{"formula": "ZnCu2SiS2Se2", "sg": "Fmm2", "xc": "GGA-PBEsol", "hole mass (harmonic mean over directions) [m_e]": 0.339, "shear modulus (Hill average) [GPa]": 33.40, "Young's modulus (Hill average) [GPa]": 88.23, "Poisson's ratio (Hill average)": 0.321, "longitudinal speed of sound in a polycrystal [km/s]": 5.124}
{"formula": "SnCdNaKS4", "sg": "I-4", "xc": "SCAN", "hole mass (harmonic mean over directions) [m_e]": 0.964}
{"formula": "Sb3GaS4Te2", "sg": "Cm", "xc": "r2SCAN+D3(BJ)", "hole mass (harmonic mean over directions) [m_e]": 0.467, "shear modulus (Hill average) [GPa]": 12.45, "Young's modulus (Hill average) [GPa]": 32.57, "highest zone-centre vibration of the computed cell [cm⁻¹]": 311.3, "Poisson's ratio (Hill average)": 0.308}
{"formula": "HgAg2SiTe2Se2", "sg": "Pc", "xc": "TASK", "hole mass (harmonic mean over directions) [m_e]": 0.374}
{"formula": "ScGaCO", "sg": "R-3m", "xc": "GGA-PBEsol", "hole mass (harmonic mean over directions) [m_e]": 0.295, "shear modulus (Hill average) [GPa]": 109.5, "Young's modulus (Hill average) [GPa]": 272.2, "elastic constant C11 [GPa]": 362.8, "elastic constant C12 [GPa]": 86.08}
{"formula": "Sc3SbS3", "sg": "Cm", "xc": "r²SCAN", "remark": "doubtful", "hole mass (harmonic mean over directions) [m_e]": 1.150}
{"formula": "Ac2AlInTe4", "sg": "Pm", "xc": "r2SCAN+SOC", "hole mass (harmonic mean over directions) [m_e]": 0.303, "energy of mixing from AcAlTe2 and AcInTe2 in the P21/m structure [meV/atom]": 7.693}
{"formula": "MgAg2GeTe4", "sg": "I-4", "xc": "GGA-PBEsol", "remark": "doubtful: the gap is so narrow that the bands may be inverted", "hole mass (harmonic mean over directions) [m_e]": 0.089}